Within GGA-PBEsol, a substitutional W impurity at the Zr site in alpha-ZrSi in Pnma (x_W = 25%) is found to have a cell parameter a of 6.712 Å, a unit-cell parameter b of 3.769 Å, a length of lattice vector c of 5.161 Å, a mean dopant-site bond length (CN = 7) of 2.661 Å and a volume change per atom of -5.552 %.
The (010) surface of Cd3HgZnTe5 in Cm (4.5 Å film) was studied in PET-OMat-S (machine-learned potential), where its surface formation energy equals 0.14 J/m^2.
Within GGA-PBE, Sc2In2Al3GaO12 in R3 is found to have a ρ of 5.218 g/cm3, a mean distance to the closest neighbouring atom of 1.952 Å, a cell parameter a of 5.180 Å, a length of lattice vector c of 27.21 Å, a mean nearest-neighbour (NN) distance of aluminum for a coordination number of 6 of 1.961 Å and a mean nearest-neighbour (NN) distance of gallium for a coordination number of 6 of 2.034 Å.
A 2D sheet of Ge2SSe in P2_1/m (1L) was studied in vdW-DF-cx, where its cleaving energy equals 0.59 J/m^2.
Within PBE+D3(BJ), a sheet of Bi3SbTe6 in Pm (2 layers) (remark: doubtful) is found to have a CBM depth below vacuum of 4.36 eV.
Neutral interstitial Li in B5P3As2 in R3m (40 atoms per supercell) was studied in rev-vdW-DF2, where its calculated width of the largest electronic gap close to EF equals 1.115 eV and its calculated gap between the highest occupied and lowest unoccupied levels equals 0.000 eV.
Within MACE-MPA-0+D3(BJ) (machine-learned potential), a substitutional As impurity at the Se site (site 1 of 2) in Cd3Se2Te in P3m1 (substituted fraction x = 1/18) is found to have a substitutional energy of 1.28 eV.
Within HSEsol, a substitutional Zn impurity at the Ga site (site 2 of 3) in Ga5InN6 in R3 (x_Zn = 20%) (remark: doubtful: the k-mesh, or the interpolation on it, may be too coarse) is found to have a calculated width of the largest electronic gap close to EF of 1.881 eV, a total magnetic moment per cell of 0.480 μB and a largest atomic spin magnetic moment of 0.105 μB.